First-principles data

transition-state theory on ωB97M-V//r2SCAN+rVV10 run on amorphous SiO2 film surface with an areal OH density of 4.1/nm², reaction O-H* + Ru(dmbd)(CO)3 → O-Ru(CO)3(dmbd·H)* (Ru(dmbd)(CO)3 = tricarbonyl(2,3-dimethylbutadiene)ruthenium) at a full inhibitor layer of (dimethylamino)trimethylsilane (bound by SiMe3(NMe2) + H* → SiC3H9* + C2H7N; 2.8 per nm²), less one molecule per cell,, 10 Pa gas pressure, 1.45 nm² cell (remark: not checked against measurements; one patch of a glass that a learned potential made; the slab has a lower form; with estimated vibrations) finished: Arrhenius activation energy of the reaction from the adsorbed state at 250 °C = 2.30 eV, log10 of the first-order rate constant for reaction of the adsorbed species, in s⁻¹, at 250 °C = -11.1, log10 of the rate constant of the reverse reaction in s⁻¹ at 250 °C = 1.5, log10(r_fwd / s⁻¹) per site at 250 °C, reverse reaction neglected = -19.5
transition-state theory on optB88-vdW//r2SCAN+rVV10 run on a-Si3N4 with 4.3 NH2/nm² and 4.3 NH/nm², reaction RuCpEt(CO)2 → RuC9H10O2* (in which the surface's Si-N bond parts; RuCpEt(CO)2 = dicarbonyl(cyclopentadienyl)(ethyl)ruthenium), 10 Pa gas pressure, 1.16 nm² cell (remark: r2SCAN+rVV10 missed its lab check on sticking probabilities; its edge-sharing tetrahedra may be unusually reactive; one patch of a glass that a learned potential made; the slab has a lower form) finished: Arrhenius activation energy of the reaction from the adsorbed state at 250 °C = 1.14 eV, log10 of the first-order rate constant for reaction of the adsorbed species, in s⁻¹, at 250 °C = 0.1, log10 of the rate constant of the reverse reaction in s⁻¹ at 250 °C = 2.1, log10(r_fwd / s⁻¹) per site at 250 °C, reverse reaction neglected = -5.5